Computed values

| Formula | Case | Theory | Remark | Result |
|---|---|---|---|---|
| Al-substituted Ga$_{0.75}$Sc$_{0.25}$N in the layered hexagonal phase, kept flat, with Al at 50% cation-site occupancy | zero stress, one Al$_{24}$Sc$_{12}$Ga$_{12}$N$_{48}$ special quasirandom structure (SQS) | DFT (LDA) | the same calculation in HSE06 missed its lab check | calculated energy band gap (counting any defect levels) 1.99 eV |
| HfO$_{2}$ (polar orthorhombic Pca2₁) doped with Ba on 6.25% of the cation sublattice and charge-balanced by vacancies on 3.12% of O sites | (001) film, in-plane biaxial strain +2%, a single quasi-random Hf$_{30}$Ba$_{2}$O$_{62}$ configuration | r²SCAN+rVV10 | not checked against measurements | calculated energy band gap (counting any defect levels) 4.27 eV |
| HfO$_{2}$ in the polar orthorhombic phase (space group Pca2_1, No. 29) with uncompensated V_O on 3.12% of O sites | lattice-matched to the (111) plane of the polar phase at -2% biaxial strain, in its own lowest-energy orientation, Hf$_{32}$O$_{62}$ supercell | HSE06 on r²SCAN+rVV10 geometries | not checked against measurements | calculated energy band gap (counting any defect levels) 2.27 eV |
| perovskite compound BaTiO$_{3}$ | (001) film coherently strained by -1% in plane, Cm space group | HSE06 on r²SCAN+rVV10 geometries | not checked against measurements; functionals give different space groups | calculated energy band gap 3.57 eV |
| w-GaN:Sc with Sc at 33.3% of cation sites | (0001)-oriented film at -3% epitaxial strain, biaxial, one Ga$_{32}$Sc$_{16}$N$_{48}$ special quasirandom structure, uniform switching through the hexagonal layered (h-BN-type) phase | HSE06 on r²SCAN+rVV10 geometries | - | calculated energy band gap (at the transition state) 3.13 eV |
| tetragonal (P42/nmc) HfO$_{2}$ co-doped with La on 6.25% and Ce on 3.12% of the cation sites, with compensating vacancies on 1.56% of the O sites | zero stress, one Hf$_{29}$La$_{2}$CeO$_{63}$ special quasirandom structure (SQS) | HSE06 on r²SCAN+rVV10 geometries | not checked against measurements; the tetragonal cell is distorted, and is tetragonal only on average | calculated energy band gap (counting any defect levels) 3.38 eV |
| Sr$_{2}$TiO$_{4}$ (Ruddlesden-Popper) | I4/mmm phase, (001) film, biaxial strain of +1% | DFT-PBEsol | not checked against measurements | calculated energy band gap 1.94 eV |
| Pbcn-phase Hf$_{0.5}$Zr$_{0.5}$O$_{2}$ with Sc and Ta substituting 12.5% and 12.5% of the cations, respectively | zero stress, one Hf$_{12}$Zr$_{12}$Sc$_{4}$Ta$_{4}$O$_{64}$ special quasirandom structure (SQS) | DFT (LDA) | not checked against measurements | calculated energy band gap (counting any defect levels) 4.14 eV |
| monoclinic (P21/c) Hf0.5Zr0.5O2 with In on 12.5% of the cation sites and compensating vacancies on 3.12% of the O sites | stress-free, one quasi-random Hf14Zr14In4O62 cell | hybrid DFT (HSE06) | not checked against measurements | calculated energy band gap (counting any defect levels) 5.19 eV |
| w-Al$_{0.83}$Sc$_{0.17}$N:Gd with Gd at 12.5% of cation sites | σ = 0, Al$_{34}$Sc$_{8}$Gd$_{6}$N$_{48}$ SQS (one configuration), homogeneous P reversal, wurtzite → h-BN-like → inverted wurtzite | HSE06 on r²SCAN+rVV10 geometries | 4f levels left out | calculated energy band gap (at the transition state) 2.69 eV |
| Ca-Ti co-doped wurtzite GaN with 8.33% Ca and 8.33% Ti on the cation sites | zero stress, one Ga$_{40}$Ca$_{4}$Ti$_{4}$N$_{48}$ special quasirandom structure (SQS) | HSE06 on r²SCAN+rVV10 geometries | this method missed its lab check | calculated energy band gap (counting any defect levels) 2.98 eV |
| Hf$_{0.5}$Zr$_{0.5}$O$_{2}$ (polar orthorhombic Pca2₁) doped with Zn on 3.12% of the cation sublattice and charge-balanced by vacancies on 1.56% of O sites | (111) film, in-plane biaxial strain 0%, a single quasi-random Zr$_{16}$Hf$_{15}$ZnO$_{63}$ configuration | HSE06 on r²SCAN+rVV10 geometries | not checked against measurements | calculated energy band gap (counting any defect levels) 5.14 eV |
| (La, Sc) co-substituted perovskite SrTiO$_{3}$ (2 La on Sr sites and 2 Sc on Ti sites per 8 formula units) | one quasi-random cell, stress-free, space group Cc | DFT (LDA) | not checked against measurements; its symmetry isn't settled | calculated energy band gap 2.12 eV |
| tetragonal (P42/nmc) phase of HfO$_{2}$ doped with Al on 6.25% of cation sites, with 1.56% of the O sites vacant for charge compensation | coherent with the (111) plane of the polar phase at +1% biaxial strain, in its own most stable orientation, one SQS supercell (Hf$_{30}$Al$_{2}$O$_{63}$) | HSE06 on r²SCAN+rVV10 geometries | not checked against measurements; the tetragonal cell is distorted, and is tetragonal only on average | calculated energy band gap (counting any defect levels) 5.94 eV |
| layered hexagonal (held flat) AlN with Yb on 16.7% of the cation sites | stress-free, one quasi-random Al40Yb8N48 cell | r²SCAN+rVV10 | the same calculation in HSE06 missed its lab check; 4f levels left out | calculated energy band gap (counting any defect levels) 2.77 eV |
| Hf-doped rutile TiO$_{2}$ (1 Hf replacing Ti in 8 formula units) | C2/m phase, (110) film, biaxial strain of 0% | DD-PBE0 on r²SCAN+rVV10 geometries | not checked against measurements; for one orientation of the dopants | calculated energy band gap 3.23 eV |
| 5-layer stack of WS2 in AbA CaC AbA BaB AcA stacking | stacking listed bottom to top, anions in uppercase | rev-vdW-DF2 with spin-orbit coupling | not checked against measurements | calculated energy band gap 0.96 eV |
| polar orthorhombic (Pca21) ZrO2 with Gd on 6.25% of the cation sites and F on 3.12% of the anion sites | stress-free, one quasi-random Zr30Gd2O62F2 cell, uniform polarization reversal with the polar and spacer layers swapping roles | HSE06 on r²SCAN+rVV10 geometries | 4f levels left out | calculated energy band gap (at the transition state) 5.75 eV |
| a stack of α-In2Se3 (fourfold side down), α-In2Se3 (fourfold side up) and α-In2Se3 (fourfold side down) (bottom to top) in AbBcA CbAaC BcCaB stacking | sites lettered from the bottom, anions in capitals | HSE06 on r²SCAN+rVV10 geometries | not checked against measurements | calculated energy band gap 1.20 eV |
| (Ga + Ta)-doped rutile TiO$_{2}$ (8-f.u. cell, Ti sites substituted with 4 Ga and 4 Ta) | lowest-energy configuration in the search, zero-stress geometry, symmetry P-421m | DD-PBE0 on r²SCAN+rVV10 geometries | not checked against measurements | calculated energy band gap 4.24 eV |
| GaN with dual cation substitution by Ca (16.7%) and Ti (16.7%) in the layered-hexagonal (h-BN-type) phase, layers held planar | zero stress, one Ga$_{32}$Ca$_{8}$Ti$_{8}$N$_{48}$ special quasirandom structure (SQS) | HSE06 on r²SCAN+rVV10 geometries | this method missed its lab check | calculated energy band gap (counting any defect levels) 2.00 eV |
| cubic zinc-blende AlN with 16.7% of the cations substituted by In | zero stress, one Al$_{40}$In$_{8}$N$_{48}$ special quasirandom structure (SQS) | HSE06 on r²SCAN+rVV10 geometries | this method missed its lab check | calculated energy band gap (counting any defect levels) 3.95 eV |
| Si:ZrO$_{2}$ in the antipolar Pbca phase, 6.25 cation% Si | coherent with the (001) plane of the polar phase at -3% biaxial strain, in its own most stable orientation, one SQS supercell (Zr$_{30}$Si$_{2}$O$_{64}$) | HSE06 on r²SCAN+rVV10 geometries | not checked against measurements | calculated energy band gap (counting any defect levels) 5.09 eV |
| Al,Si-codoped polar orthorhombic (Pca2_1) HfO$_{2}$ with Al on 6.25% and Si on 3.12% of the cation sites and compensating vacancies on 1.56% of the O sites | zero stress, one Hf$_{29}$Al$_{2}$SiO$_{63}$ special quasirandom structure (SQS) | DFT (r2SCAN) | not checked against measurements | calculated energy band gap (counting any defect levels) 4.38 eV |